Simulation summary

compound & symmetry & case & method & remark & result \\
\hline
monoclinic BeP$_{2}$ (beryllium diphosphide) & #15 & Ga dopant on a Be site (site 2 of 2), 1 out of 8 & DFT (PBEsol) & - & theoretical widest band gap in the vicinity of the Fermi level 0.681 eV; theoretical energy of the lowest unoccupied state relative to the highest occupied state 0.000 eV \\
tetragonal YAuO & #129 & Zr dopant on an Y site, 1 out of 8 & r2SCAN+SOC & - & theoretical energy of the lowest unoccupied state relative to the highest occupied state 0.000 eV \\
tetragonal VSi$_{2}$ (vanadium disilicide) & #139 & Ge dopant on a Si site, 1 out of 18 & r2SCAN+SOC & - & mean density of states in a window of roughly ±0.4 eV centred on E$_{F}$ 0.403 states/eV per atom \\
cubic Hf$_{2}$Pd & #227 & - & r2SCAN meta-GGA & - & unit-cell parameter a 12.41 Å \\
orthorhombic Nb$_{5}$B$_{2}$P & #69 & Bi dopant on a P site, 1 out of 4 & r2SCAN-L & - & mean density of states in a window of roughly ±0.4 eV centred on E$_{F}$ 0.308 states/eV per atom \\
trigonal Sr$_{3}$Al$_{2}$SnO$_{9}$ & #164 & - & DFT (PBEsol) & - & G$_{Hill}$ 86.32 GPa; VRH Young's modulus 219.2 GPa; elastic tensor component C$_{11}$ 272.0 GPa; elastic tensor component C$_{12}$ 100.6 GPa; elastic tensor component C$_{13}$ 103.7 GPa; elastic tensor component C$_{33}$ 265.8 GPa \\
monoclinic Sn$_{3}$GeSi$_{10}$ & #8 & Bi dopant on a Si site (site 9 of 10), 1 out of 50 & SevenNet-0 (machine-learned potential) & - & ΔE$_{sub}$ 1.05 eV \\
tetragonal TiTaWRu & #99 & - & HSE06 hybrid DFT & doubtful: it includes the strain energy of another functional's geometry & enthalpy of formation -0.44 eV per atom \\
tetragonal Sr$_{2}$Zn$_{3}$Ga$_{4}$Ge & #115 & - & r2SCAN meta-GGA & - & unit-cell parameter a 4.359 Å; c-axis lattice parameter 10.76 Å \\
trigonal AgGaP$_{2}$Se$_{6}$ & #163 & Ge dopant on a Ga site, 1 out of 4 & rev-vdW-DF2 & - & ΔE$_{sub}$ 0.87 eV \\
trigonal Ti$_{3}$Ta$_{4}$SiC$_{4}$ & #156 & - & r2SCAN meta-GGA & - & mean density of states in a window of roughly ±0.4 eV centred on E$_{F}$ 0.458 states/eV per atom \\
VPd9Zn2 & P4/mmm & neutral V vacancy, 48-atom cell, from the pure elements & PET-OMat-S (machine-learned potential) & - & formation enthalpy 2.48 eV \\
Rb3LuF6 & C2/m & (010) surface, 13.1 Å film & rev-vdW-DF2 & doubtful: it includes the strain energy of another functional's geometry & E$_{surf}$ 0.34 J m-2 \\
O1-nickel(IV) oxide & - & Co dopant on a Ni site, 1 out of 9 & DFT (PBEsol) & - & theoretical energy of the lowest unoccupied state relative to the highest occupied state 0.063 eV \\
HfPdGa2 & Pnma & (100) surface, 9.8 Å film & HSE12s+SOC & - & theoretical band-gap energy 0.00 eV \\
cubic YbCu$_{4}$In & #216 & neutral Yb vacancy, 24 atoms per supercell & HSE06 hybrid DFT & doubtful & mean density of states in a window of roughly ±0.4 eV centred on E$_{F}$ 0.391 states/eV per atom \\
blue gold (AuIn$_{2}$) & - & Ag dopant on an In site, x_Ag = 6.25% & DFT (PBEsol) & - & mean density of states in a window of roughly ±0.4 eV centred on E$_{F}$ 0.341 states/eV per atom \\
tetragonal Ca$_{2}$Ni$_{3}$CuGa$_{4}$ & #115 & neutral Ni vacancy (4-fold site), 30-atom cell, chemical potentials of the pure elements & r2SCAN+rVV10 & - & formation enthalpy 0.62 eV \\
monoclinic Gd$_{3}$CI$_{3}$ & #11 & Zr dopant on a Gd site (3-fold site), 1 out of 12 & PET-OMat-S (machine-learned potential) & - & ΔE$_{sub}$ 0.62 eV \\
monoclinic Hf$_{9}$BiSi$_{5}$ & #12 & large pair separation & r2SCAN+SOC & - & mean density of states in a window of roughly ±0.4 eV centred on E$_{F}$ 0.566 states/eV per atom \\
SrLaCuS3 & Cmcm & - & DFT (PBEsol) & - & enthalpy of formation -1.74 eV per atom \\
monoclinic Cd$_{3}$ZnS$_{3}$Te & #8 & Mn dopant on a Zn site, 1 out of 4 & r2SCANh & - & theoretical widest band gap in the vicinity of the Fermi level 1.297 eV; theoretical energy of the lowest unoccupied state relative to the highest occupied state 1.297 eV; total magnetic moment per cell 5 Bohr magnetons; maximum local spin moment 4.473 Bohr magnetons \\
trigonal Na$_{2}$Ta$_{2}$SeS$_{3}$ & #156 & - & PET-OMAD-S (machine-learned potential) & - & atomic volume 18.0 Å³/atom \\
Ti5MoRu4 & P4/mmm & (110) surface, 8.6 Å film & r2SCAN meta-GGA & - & mean distance to the closest neighbouring atom 2.590 Å; film thickness (nucleus to nucleus) 6.758 Å; shortest interatomic contact 2.523 Å \\
tetragonal SrAl$_{2}$Te$_{4}$(100) surface & #97 & 8.2 Å thin film & TASK & - & theoretical band-gap energy 3.43 eV \\
monoclinic Sr$_{4}$Cd$_{2}$BiSb$_{3}$ & #8 & - & HSE06 hybrid DFT & - & calculated density 5.549 g/cm³; mean distance to the closest neighbouring atom 3.091 Å; unit-cell parameter a 18.11 Å; lattice constant b 4.802 Å; c-axis lattice parameter 7.912 Å; β (conventional cell) 90.03 ° \\
monoclinic Cu$_{2}$SnTeS$_{2}$ & #9 & - & SevenNet-0 (machine-learned potential) & - & G$_{Hill}$ 12.76 GPa; VRH Young's modulus 35.37 GPa; max. Γ phonon freq. (computed cell) 272.3 cm-1; Cu$_{2}$SnS$_{3}$–Cu$_{2}$SnTe$_{3}$ mixing energy (Cc endmembers as reference) 27.89 meV/atom; Hill-averaged Poisson ratio 0.387; speed of sound (longitudinal, polycrystalline) 3.635 km s⁻¹ \\
tetragonal In$_{4}$AsSb$_{3}$ & #121 & neutral In-on-Sb antisite defect (site 2 of 2), 32-atom cell, chemical potentials of the pure elements & PET-OMat-S+D3(BJ) (machine-learned potential) & - & formation enthalpy 1.27 eV \\
trigonal Ba$_{3}$Sr$_{2}$In$_{4}$(10-11) surface & #164 & 18.4 Å thin film & r2SCAN meta-GGA & - & E$_{surf}$ 0.55 J m-2 \\
triclinic Mg$_{2}$Zn$_{6}$S$_{2}$Te$_{5}$I & #1 & two dopants in close proximity & r2SCAN meta-GGA & doubtful: the reference from which the result counts may be unsound & pairwise interaction energy ΔE$_{int}$ (positive = repulsive) -0.643 eV \\
orthorhombic Ru$_{2}$CuAl$_{3}$ & #51 & - & r2SCAN+SOC & - & atomic volume 13.2 Å³/atom \\
rhombohedral VTa$_{2}$NbC$_{4}$ & #166 & W dopant on a Nb site, 1 out of 4 & PET-OMat-S (machine-learned potential) & - & ΔE$_{sub}$ 1.51 eV \\